Calculated properties

| formula | symmetry | case | method | remark | result |
|---|---|---|---|---|---|
| SnZnSeTe | R3m | - | HISS | - | calculated minimum direct band gap 0.812 eV |
| BiIn2SbO8 | Immm, orthorhombic | - | hybrid DFT (HSE06) | - | calculated VBM–CBM gap 1.25 eV |
| MgPb3Se4 | P-43m | - | evGW0@r2SCAN | - | calculated VBM–CBM gap 1.45 eV |
| molybdenum mononitride | Pnma, orthorhombic | ε_[001] = -2.4%, uniaxial | MGGAC | - | density of states N(E) averaged over approximately EF ± 0.2 eV 0.372 states/eV per atom |
| LiRb2AsF6 | Fm-3m, cubic | ε_[001] = -1.2%, uniaxial | hybrid DFT (HSE06) | - | calculated VBM–CBM gap 5.97 eV |
| Al3Cu4PtCo2 | P3m1, trigonal | - | MACE-MPA-0 (machine-learned potential) | - | lowest zone-center optical phonon frequency (negative if imaginary) 67.63 cm-1 |
| CuPd2Pt | P4/mmm, tetragonal | - | DFT (r2SCAN) | - | enthalpy of formation -0.09 eV atom⁻¹ |
| Cs3H2F | Immm, orthorhombic | - | hybrid DFT (HSE06) | - | E_onset (α = 10 μm⁻¹) 4.327 eV; reflectance at 589 nm 5.959 %; real part of the complex refractive index at 589 nm 1.646; optical constant k at λ = 589 nm 0.000; real part of the complex refractive index at 193 nm 1.635; optical constant k at λ = 193 nm 0.476 |
| FeBaO2H | P4/mmm, tetragonal | parallel (FM) spin order | DFT (r2SCAN) | doubtful | atomic volume 12.3 Å3/atom |
| TiSSe | - | two-dimensional (2D) nanosheet, uniaxially strained in-plane by +2%, normal to a shortest lattice vector | GFN1-xTB (tight binding) | doubtful: so small a gap may close between the k-points | calculated VBM–CBM gap 0.05 eV |
| SnGe4Se3Te2 | I4mm, tetragonal | - | DFT (r2SCAN) | - | a-axis lattice constant 4.148 angstrom; lattice parameter c 30.09 angstrom; calculated density 5.780 g/cm3; mean nearest-neighbour distance 2.680 angstrom; minimum distance from Ge to its nearest neighbors 2.536 angstrom; first-shell Ge bond distance (max.) 3.373 angstrom |
| CuCo | P-3m1, trigonal | under 10 GPa | DFT-LDA | - | density of states N(E) averaged over approximately EF ± 0.2 eV 0.773 states/eV per atom; near-EF spin polarization -53.75 %; largest single-site spin moment (m_max) 1.613 μB |
| zirconium dialuminide | P6222, hexagonal | - | hybrid DFT (HSE06) | - | density of states N(E) averaged over approximately EF ± 0.2 eV 0.700 states/eV per atom |
| AlAgRhTi | I-4m2, tetragonal | - | hybrid DFT (HSE06) | - | enthalpy of formation -0.39 eV atom⁻¹ |
| Hg6TeS3Se2 | - | sheet, +0.8% biaxial strain in its plane | DFT-LDA | doubtful | VBM depth below vacuum 5.57 eV |
| BAl4P4As | I-4, tetragonal | - | DFT (r2SCAN) | - | C13 69.17 GPa; C33 159.6 GPa; C44 77.34 GPa; ν (Hill average) 0.241; empirically estimated Vickers hardness 9.296 GPa; aggregate compressional wave velocity VP 8.024 km s⁻¹ |
| WTa2B6 | R-3m, rhombohedral | [11-20] axis strained by +2%, remaining dimensions unchanged | DFT (r2SCAN) | - | mean nearest-neighbour distance 1.971 angstrom; minimum distance from W to its nearest neighbors 2.434 angstrom; first-shell W bond distance (max.) 2.454 angstrom |
| PbMgSSe | P-6m2, hexagonal | +1.6% (0001) biaxial strain | SCAN | - | atomic volume 23.8 Å3/atom |
| CoZrGe | Pnma, orthorhombic | -0.5% (001) biaxial strain | MACE-MPA-0 (machine-learned potential) | - | strain energy Es 0.590 meV/atom; average in-plane stress (tensile positive) -1.214 GPa |
| tetraindium triselenide | Pnnm, orthorhombic | - | DFT (r2SCAN) | - | atomic volume 28.6 Å3/atom |
| InLu2Si2 | Immm, orthorhombic | lattice parameters set to Lu2AlSi2 values | DFT (r2SCAN) | - | density of states N(E) averaged over approximately EF ± 0.2 eV 0.335 states/eV per atom |
| magnesium orthogermanate | Fd-3m, cubic | under 7.5 GPa | r2SCAN+D3(BJ) | - | hole effective mass (harmonic mean over directions) 0.950 m0 |
| PF5 | P4/n | - | r2SCAN+D3(BJ) | - | calculated VBM–CBM gap 7.32 eV |
| cubic perovskite MoPbO3 | - | - | DFT (PBEsol) | - | enthalpy of formation -1.66 eV atom⁻¹ |
| WPtNi2Ge2 | P4mm | - | DFT (PBEsol) | - | enthalpy of formation -0.15 eV atom⁻¹ |
| Zr2CrAg | P4/mmm | - | DFT (r2SCAN) | - | density of states N(E) averaged over approximately EF ± 0.2 eV 0.944 states/eV per atom; mean Fermi speed 3.178 10⁵ m/s |
| Ba4SbTe2Br | I4/mmm, tetragonal | - | PET-OMAD-S+D3(BJ) (machine-learned potential) | - | Hill shear modulus 16.08 GPa; VRH Young's modulus 41.26 GPa; C11 85.88 GPa; C12 6.45 GPa; C13 6.99 GPa; C33 73.37 GPa |
| PbNiK2O4 | P2/m, monoclinic | ferromagnetic order | DFT (r2SCAN) | - | atomic volume 14.0 Å3/atom |
| Nb6C | P-31m, trigonal | - | DFT (PBEsol) | - | calculated density 8.227 g/cm3; mean nearest-neighbour distance 2.147 angstrom; a-axis lattice constant 5.122 angstrom; lattice parameter c 5.058 angstrom; mean first-shell distance at the Nb site 2.147 angstrom |
| Ga2Lu6N | Fm-3m, cubic | - | hybrid DFT (HSE06) | - | calculated VBM–CBM gap 0.00 eV |
| FeCs2BrF6 | I4/mmm, tetragonal | non-spin-polarized | rSCAN | doubtful: it includes the strain energy of another functional's geometry | energy difference E − E(FM start) 2441 meV per Fe atom |
| iron antimonate | I41md, tetragonal | - | DFT (PBEsol) | - | magnetization M 0.48 μB per atom |